cubic rocksalt (B1) GaN with zinc and tin substituting 8.33% and 8.33% of the cations, respectively, zero stress, one Ga40Zn4Sn4N48 special quasirandom structure (SQS) by r2SCAN+rVV10 → effective coordination number of nitrogen 5.9, average bond length of N 2.123 Å